r²SCAN on r²SCAN+rVV10 geometries run on a free-standing (001) film of 6 cation layers cut from polar orthorhombic (Pca21) Hf0.5Zr0.5O2, polar axis c, Hf and Zr in alternate planes, with 1 NH3 taken up on each face per 26 Å² cell, faces named by its polarization as cut (remark: not checked against measurements) finished: energy of the uncleaved crystal above the bulk monoclinic phase (space group P21/c) = 55.3 meV per cation
r²SCAN+rVV10 run on a free-standing (001) film of 6 cation layers cut from polar orthorhombic (Pca21) ZrO2, polar axis c, with 2 × (O replaced by 2 F) on each face per 27 Å² cell, faces named by its polarization as cut (remark: not checked against measurements) finished: energy of the uncleaved crystal above the bulk monoclinic phase (space group P21/c) = 34.8 meV per cation
r²SCAN+rVV10 run on slab model of the tetragonal HfO2 (100) surface (P42/nmc, free-standing, 3 cation layers), Miller indices referred to a 3.6 × 3.6 × 5.2 Å cell, clean surface (remark: not checked against measurements) finished: energy of the uncleaved crystal above the bulk monoclinic phase (space group P21/c) = 127.8 meV per cation